First-principles data

With G0W0@r²SCAN, we obtain for BeAl2SiN4 in Pmn21, No. 31 a calculated direct–fundamental quasiparticle gap difference (G₀W₀, electron–hole interaction neglected) of 0.02 eV. With G0W0@r²SCAN, we obtain for TiSn2O4 in P42/mbc, No. 135 a calculated direct–fundamental quasiparticle gap difference (G₀W₀, electron–hole interaction neglected) of 0.04 eV. Calculations on Zn2PN3 in Cmc21 with G0W0@r²SCAN yield a calculated direct–fundamental quasiparticle gap difference (G₀W₀, electron–hole interaction neglected) of 0.82 eV. With G0W0@r²SCAN, we obtain for Tl3GeTe3 in P-1 a calculated direct–fundamental quasiparticle gap difference (G₀W₀, electron–hole interaction neglected) of 0.06 eV. With G0W0@r²SCAN, we obtain for SrHf(BO3)2 in R-3, No. 148 a calculated direct–fundamental quasiparticle gap difference (G₀W₀, electron–hole interaction neglected) of 0.12 eV. Calculations on CdIn2GeN4 in Pmn21, No. 31 with G0W0@r²SCAN yield a calculated direct–fundamental quasiparticle gap difference (G₀W₀, electron–hole interaction neglected) of 0.00 eV. With G0W0@r²SCAN, we obtain for Zn(N3)2 in C2, No. 5 a calculated direct–fundamental quasiparticle gap difference (G₀W₀, electron–hole interaction neglected) of 0.00 eV. Calculations on MgAl2S4 in R-3m, No. 166 with G0W0@r²SCAN yield a calculated direct–fundamental quasiparticle gap difference (G₀W₀, electron–hole interaction neglected) of 0.15 eV. With G0W0@r²SCAN, we obtain for MgIn2GeN4 in Pmn21, No. 31 a calculated direct–fundamental quasiparticle gap difference (G₀W₀, electron–hole interaction neglected) of 0.00 eV. Calculations on Ag2HgGeTe4 in I-4, No. 82 with G0W0@r²SCAN yield a calculated direct–fundamental quasiparticle gap difference (G₀W₀, electron–hole interaction neglected) of 0.00 eV. With G0W0@r²SCAN, we obtain for chalcopyrite CuBS2 a calculated direct–fundamental quasiparticle gap difference (G₀W₀, electron–hole interaction neglected) of 0.00 eV. Calculations on Sn(PO4)(OH) in P-1, No. 2 with G0W0@r²SCAN yield a calculated direct–fundamental quasiparticle gap difference (G₀W₀, electron–hole interaction neglected) of 0.00 eV. Calculations on BaZrTe3 in Pnma, No. 62 with G0W0@r²SCAN yield a calculated direct–fundamental quasiparticle gap difference (G₀W₀, electron–hole interaction neglected) of 0.00 eV. With G0W0@r²SCAN, we obtain for KCl a calculated direct–fundamental quasiparticle gap difference (G₀W₀, electron–hole interaction neglected) of 0.00 eV. Calculations on InNbO4 in P2/c with G0W0@r²SCAN yield a calculated direct–fundamental quasiparticle gap difference (G₀W₀, electron–hole interaction neglected) of 0.15 eV. With G0W0@r²SCAN, we obtain for CdAl4Sb4S in Cm, No. 8 a calculated direct–fundamental quasiparticle gap difference (G₀W₀, electron–hole interaction neglected) of 0.00 eV.